## tetragonal Cr₂PdV₃ (P4/mmm)
DFT (r2SCAN) results
on-site magnetic moment m_Cr: -1.68 μB
on-site magnetic moment m_Pd: 0.11 μB

## RbMnICl6 (Cm)
r2SCAN+U+rVV10 results
on-site magnetic moment m_Mn: 3.22 μB
on-site magnetic moment m_I: -0.06 μB

## monoclinic Eu₂F₈K (C2/m)
DFT (r2SCAN) results
on-site magnetic moment m_Eu: 5.64 μB

## rhombohedral CrMn₃O₂₄P₆ (R3)
r2SCAN+U results
on-site magnetic moment m_Cr: 0.70 μB

## orthorhombic Co₃Sc₂Ta (Cmmm)
DFT (r2SCAN) results
on-site magnetic moment m_Sc: -0.26 μB
on-site magnetic moment m_Ta: -0.22 μB

## tetragonal FeMg₃₀O₃₂Zn (P4/mmm)
r2SCAN+U results
on-site magnetic moment m_Fe: 3.42 μB

## monoclinic F₅Na₄O₂ (C2/m)
DFT (r2SCAN) results
on-site magnetic moment m_O: 0.28 μB

## C8H16CuN8Pt (P-1)
r2SCAN+rVV10 results
on-site magnetic moment m_Cu: 0.64 μB